DFT results

Compound; Space group; Theory; Result
Ba2AuScO6; Fm-3m; r²SCAN; "gap slope with pressure 22.5 meV/GPa; theoretical gap slope with log volume -3.40 eV; theoretical least direct gap slope with log volume -3.40 eV; hydrostatic bulk modulus 151 GPa"
M-SbOF; -; r²SCAN+rVV10; "gap slope with pressure -91.2 meV/GPa; theoretical gap slope with log volume 2.50 eV; theoretical least direct gap slope with log volume 2.50 eV; hydrostatic bulk modulus 27.4 GPa"
orthorhombic gallium bromide GaBr2; Pnna, #52; r²SCAN+rVV10; "gap slope with pressure -325 meV/GPa; theoretical gap slope with log volume 4.53 eV; theoretical least direct gap slope with log volume 4.68 eV; hydrostatic bulk modulus 13.9 GPa"
orthorhombic cesium magnesium selenide Cs2MgSe2; Ibam, #72; r²SCAN+rVV10; "gap slope with pressure 170 meV/GPa; theoretical gap slope with log volume -3.71 eV; theoretical least direct gap slope with log volume -4.47 eV; hydrostatic bulk modulus 21.9 GPa"
AgAl5Se8; P-42m; r²SCAN+rVV10; "gap slope with pressure 50.1 meV/GPa; theoretical gap slope with log volume -2.02 eV; theoretical least direct gap slope with log volume -2.15 eV; hydrostatic bulk modulus 40.3 GPa"
hexagonal ThRb2Si3O9; P6_3/m, #176; r²SCAN; "gap slope with pressure 70.0 meV/GPa; theoretical gap slope with log volume -3.86 eV; hydrostatic bulk modulus 55.1 GPa"
rhombohedral Mg3B2O6; R-3c, #167; r²SCAN; "gap slope with pressure 72.9 meV/GPa; theoretical gap slope with log volume -7.45 eV; theoretical least direct gap slope with log volume -7.45 eV; hydrostatic bulk modulus 102 GPa"
monoclinic RbTh2P3O12; C2/c, #15; r²SCAN; "gap slope with pressure 43.1 meV/GPa; theoretical gap slope with log volume -4.07 eV; theoretical least direct gap slope with log volume -4.22 eV; hydrostatic bulk modulus 94.5 GPa"